| Crystal | Symmetry | Case | Functional | Remark | Result |
|---|---|---|---|---|---|
| α-As2Te3 | C2/m | p-type transport | r²SCAN+SOC | The undoped crystal's own electrons and holes change the coefficient by 10 μV/K or more up to 10¹⁹ per cm³ at 600 K and up to 10²⁰ at 900 K, and the second set's often at heavier doping and lower temperature too. Those values, of which some even have their sign reversed, hang on the gap, and on giving electrons and holes the same relaxation time. r2SCAN usually makes a gap too narrow. HSE06 gives these bands a gap of 0.58 eV | highest power factor over relaxation time (with a coefficient of at least 100 microvolt per K, 300 K) 12 ×10¹⁰ W/(m K² s) |
| MgCs2H4 | I4/mmm | p-type transport | r²SCAN+SOC | - | highest power factor over relaxation time (300 K) 26 ×10¹⁰ W/(m K² s); highest power factor over relaxation time (600 K) 47 ×10¹⁰ W/(m K² s); highest power factor over relaxation time (900 K) 60 ×10¹⁰ W/(m K² s) |